compound; symmetry; system; experimental value; method; result
AgC4N3; Ima2; lead replacing silver, substituted fraction x = 1/4; -; rVV10; "a 7.920 Å; lattice constant b 9.735 Å; unit-cell parameter c 6.635 Å; average distance from the dopant site to its 3 nearest neighbors 2.580 Å; relative change in volume per atom 4.080 %"
Ga7As5Sb2; P1; -; -; HSE06 hybrid DFT; "a 4.113 Å; lattice constant b 7.112 Å; unit-cell parameter c 12.34 Å"
Ga4N3As; Pm; P substituting for As, 1 in 4; -; r2SCAN meta-GGA; "a 5.518 Å; lattice constant b 3.368 Å; unit-cell parameter c 5.881 Å; average distance from the dopant site to its 4 nearest neighbors 2.247 Å; relative change in volume per atom -0.855 %"
TaSiTe; P4/nmm; -; -; r²SCAN+rVV10; "a 3.518 Å; unit-cell parameter c 10.16 Å"
delta-Pd2Al3; -; yttrium replacing palladium, substituted fraction x = 1/18; -; r2SCAN meta-GGA; "a 4.265 Å; unit-cell parameter c 5.191 Å; average distance from the dopant site to its 11 nearest neighbors 2.995 Å; relative change in volume per atom 2.869 %"
Hf6CoSe2; P31m; Te substituting for Se, 1 in 6; -; r2SCAN meta-GGA; "a 7.484 Å; unit-cell parameter c 3.505 Å; average distance from the dopant site to its 9 nearest neighbors 2.925 Å; relative change in volume per atom 1.587 %"
Rb2KAu3Bi2; R-3m; -; -; r2SCAN meta-GGA; "a 6.499 Å; unit-cell parameter c 22.34 Å"
Mg3In2O6; R3m; -; -; r2SCAN meta-GGA; "a 3.428 Å; unit-cell parameter c 41.32 Å"
SrH2O2; Pnma; potassium replacing strontium, substituted fraction x = 1/8; -; r2SCAN meta-GGA; "a 9.915 Å; lattice constant b 3.919 Å; unit-cell parameter c 6.053 Å; average distance from the dopant site to its 11 nearest neighbors 2.747 Å; relative change in volume per atom 1.125 %"
Cd2Hg3Zn2Te7; Cm; Cl substituting for Te (site 3 of 7), 1 in 21; -; r2SCAN meta-GGA; "a 8.012 Å; lattice constant b 4.629 Å; unit-cell parameter c 25.97 Å; average distance from the dopant site to its 4 nearest neighbors 3.344 Å; relative change in volume per atom 2.473 %"
FrRb2Ag3As2; R-3m; -; -; r2SCAN meta-GGA; "a 6.268 Å; unit-cell parameter c 22.05 Å"
VIrAl2; Fm-3m; platinum replacing iridium, substituted fraction x = 1/8; -; r2SCAN meta-GGA; "a 6.075 Å; average distance from the dopant site to its 8 nearest neighbors 2.665 Å; relative change in volume per atom 0.208 %"
Sc6As2P3S; P-1; titanium replacing scandium (next to 1 As, 3 P and 2 S), substituted fraction x = 1/18; -; r2SCAN meta-GGA; "a 3.775 Å; lattice constant b 7.561 Å; unit-cell parameter c 8.432 Å; average distance from the dopant site to its 6 nearest neighbors 2.616 Å; relative change in volume per atom -0.888 %"
Y4SeS2; R-3m; phosphorus replacing sulfur, substituted fraction x = 1/8; -; r2SCAN meta-GGA; "a 3.915 Å; unit-cell parameter c 38.52 Å; average distance from the dopant site to its 6 nearest neighbors 2.734 Å; relative change in volume per atom 0.557 %"
Sc3Cd2InO8; Cm; -; -; r2SCAN meta-GGA; "a 18.50 Å; lattice constant b 3.434 Å; unit-cell parameter c 5.990 Å"
In4Al3As4Sb3; Cm; -; -; r2SCAN meta-GGA; "a 7.495 Å; lattice constant b 4.326 Å; unit-cell parameter c 25.00 Å"
MnCo2Sn3; Cmmm; -; -; r2SCAN meta-GGA; "a 5.515 Å; lattice constant b 8.855 Å; unit-cell parameter c 4.366 Å; mass density 8.239 g/cc; mean distance to the closest neighbouring atom 2.624 Å; Mn–neighbour distance averaged over the 10 closest atoms 2.676 Å"
Li4CaSb2; R-3m; Mn substituting for Li (11-fold site), 1 in 28; -; r2SCAN meta-GGA; "a 4.649 Å; unit-cell parameter c 24.41 Å; average distance from the dopant site to its 11 nearest neighbors 3.003 Å; relative change in volume per atom -0.537 %"
Ti4CrCN4; R-3m; -; -; r2SCAN meta-GGA; "a 3.005 Å; unit-cell parameter c 36.38 Å"
3R-LaCuO2; -; erbium replacing lanthanum, substituted fraction x = 1/13; -; DFT (PBEsol); "a 3.799 Å; unit-cell parameter c 16.76 Å; average distance from the dopant site to its 6 nearest neighbors 2.295 Å; relative change in volume per atom -1.255 %"
BaSnO3; P4/mmm; In substituting for Sn, under -3% of biaxial strain in the (001) plane, 25% In; -; DFT (PBEsol); "a 4.001 Å; unit-cell parameter c 4.270 Å; average distance from the dopant site to its 6 nearest neighbors 2.096 Å; relative change in volume per atom 1.518 %"
Ti4InC2P; P-6m2; Mg substituting for Ti (site 2 of 2), 1 in 16; -; r2SCAN meta-GGA; "a 3.168 Å; unit-cell parameter c 12.85 Å; average distance from the dopant site to its 3 nearest neighbors 2.257 Å; relative change in volume per atom 0.908 %"
omega-Ta; P6/mmm; -; Ta (Im-3m): density 16.7 g/cm³; r2SCAN meta-GGA; "a 4.856 Å; unit-cell parameter c 2.712 Å; mass density 16.28 g/cc; mean distance to the closest neighbouring atom 2.712 Å; Ta–neighbour distance averaged over the 11 closest atoms 2.984 Å"
K5F4Cl; R-3m; strontium replacing potassium (site 2 of 3), substituted fraction x = 1/15; -; r2SCAN meta-GGA; "a 3.934 Å; unit-cell parameter c 48.54 Å; average distance from the dopant site to its 6 nearest neighbors 2.669 Å; relative change in volume per atom 3.921 %"
Zr3Sn; Pm-3m; indium replacing tin, substituted fraction x = 1/8; -; r2SCAN meta-GGA; "a 4.468 Å; average distance from the dopant site to its 12 nearest neighbors 3.163 Å; relative change in volume per atom -0.021 %"
Ba5Ga5Sn; P-6m2; Si substituting for Ga (3-fold site), 1 in 20; -; r2SCAN meta-GGA; "a 5.995 Å; unit-cell parameter c 10.98 Å; average distance from the dopant site to its 3 nearest neighbors 2.618 Å; relative change in volume per atom -0.313 %"
Y2Cu4GaAl3; C222; Si substituting for Al (4-fold site), 1 in 9; -; r2SCAN meta-GGA; "a 5.787 Å; lattice constant b 5.833 Å; unit-cell parameter c 10.00 Å; average distance from the dopant site to its 4 nearest neighbors 2.375 Å; relative change in volume per atom -0.729 %"
Ti2Sn; P6_3/mmc; iron replacing tin, substituted fraction x = 1/12; -; r2SCAN meta-GGA; "a 4.698 Å; unit-cell parameter c 5.638 Å; average distance from the dopant site to its 11 nearest neighbors 2.762 Å; relative change in volume per atom -1.016 %"
L12 TaCo3; Pm-3m; sodium replacing tantalum, substituted fraction x = 1/8; -; r2SCAN meta-GGA; "a 3.602 Å; average distance from the dopant site to its 12 nearest neighbors 2.575 Å; relative change in volume per atom 0.114 %"
wurtzite-stannite Cu2ZnSiSe4; -; antimony replacing silicon, substituted fraction x = 1/4; -; r2SCAN meta-GGA; "a 7.820 Å; lattice constant b 6.834 Å; unit-cell parameter c 6.518 Å; average distance from the dopant site to its 4 nearest neighbors 2.657 Å; relative change in volume per atom 3.047 %"
ordered HfSe1.5Te0.5; C2/m; bismuth replacing tellurium, substituted fraction x = 1/4; -; r²SCAN+D3(BJ); "a 26.79 Å; lattice constant b 3.760 Å; unit-cell parameter c 6.570 Å; average distance from the dopant site to its 3 nearest neighbors 2.982 Å; relative change in volume per atom -0.362 %"
ordered AlP0.25As0.75; P-4m2; tin replacing phosphorus, substituted fraction x = 1/4; -; r2SCAN meta-GGA; "a 3.995 Å; unit-cell parameter c 11.44 Å; average distance from the dopant site to its 4 nearest neighbors 2.622 Å; relative change in volume per atom 2.439 %"